Simulation summary

[ωB97X-D3(BJ)] gaseous APTES, name: (3-aminopropyl)triethoxysilane: internuclear distance of the C–N bond = 1.461 Å, internuclear distance of the N–H bond = 1.014 Å, minimum bond length d_min(C–H) = 1.100 Å, longest C–H bond distance = 1.105 Å, minimum C-C bond length = 1.519 Å, max. bond length d(C-C) = 1.537 Å
[ωB97X-D3(BJ)] gaseous PhCN, name: benzonitrile: internuclear distance of the C–N bond = 1.152 Å, minimum C-C bond length = 1.393 Å, max. bond length d(C-C) = 1.447 Å, internuclear distance of the C–H bond = 1.092 Å
[ωB97X-D3(BJ)] gaseous APTES⁺, doublet, cation of: (3-aminopropyl)triethoxysilane: internuclear distance of the C–N bond = 1.418 Å, minimum bond length d_min(N–H) = 1.018 Å, longest N–H bond distance = 1.048 Å, internuclear distance of the C–H bond = 1.102 Å, minimum C-C bond length = 1.517 Å, max. bond length d(C-C) = 1.575 Å
[ωB97X-D3(BJ)] gaseous C2N2, name: cyanogen: internuclear distance of the C–N bond = 1.149 Å, r(C-C) = 1.392 Å
[ωB97X-D3(BJ)] gaseous C2N2⁻, doublet, anion of: cyanogen: internuclear distance of the C–N bond = 1.193 Å, r(C-C) = 1.386 Å